Computed values

Within PBEsol, Si: the Si(001) surface with 1 Sb, 1 Si and 3 H added, structure 951dc2 is found to have an energy relative to the initial configuration of -0.27 eV.